DFT results

the junction between SrxPb1−xTiO3 (x = 0.5) and KxNa1−xTaO3 (x = 0.5), (001) orientation, at the in-plane lattice constant of SrTiO3 was studied in a dielectric-dependent hybrid+SOC (remark: this method failed a lab check: barrier for electrons), where its CBO (second layer relative to the first layer) equals 0.123 eV.